Computed values

Compound & Symmetry & Method & Remark & Result \\
\hline
orthorhombic Co2P & - & RPBE//rev-vdW-DF2 & not checked against measurements; a lower electronic state may exist & formation enthalpy (from solid Co and black phosphorus) -0.47 eV per atom \\
Mo5Al22 & No. 43 & rev-vdW-DF2 & - & formation enthalpy -0.25 eV per atom \\